BaLaZn2Si2 (space group P-3m1), -2% biaxial strain in the (0001) plane
functional: HSE06 hybrid DFT
remark: without LO-TO splitting
highest-frequency Γ mode without LO–TO splitting: 327 cm-1

InGaP2 (space group R-3m)
functional: r²SCAN+D3(BJ)-ATM
enthalpy of formation: -0.3 eV atom⁻¹

rhombohedral BeSn4SSe4 (space group R3m), same cell size and shape as BeZn4SSe4
functional: HSE06 hybrid DFT
mean density of states in a window of roughly ±0.2 eV centred on E_F: 0.188 states/eV per atom

Ni2AgZn (space group Fm-3m), at 16 GPa
functional: HISS
mean density of states in a window of roughly ±0.2 eV centred on E_F: 0.138 states/eV per atom